Calculated properties

Task: estimate the r²SCAN result for an O vacancy in a stack of amorphous SiO2 between TaN(001) electrodes with 4.0 more O per nm² (5.8 Å from the electrode's outer plane at interface 2, in the amorphous SiO2, at a site bonded to 2 Si, 8.0×10¹³ per cm²) (remark: one site in one model; not checked against measurements).
Answer: defect formation energy at the electrode Fermi level, referenced to O<sub>2</sub> molecules 5.05 eV, energy cost of moving oxygen from this site to an interstitial site deep in the electrode (negative when favourable) 3.64 eV, reaction energy for O scavenging from this site by an existing N vacancy in the electrode (negative = exothermic) 3.53 eV and energy change on moving this site's O atom to the closer interface (negative if energetically favorable) 1.31 eV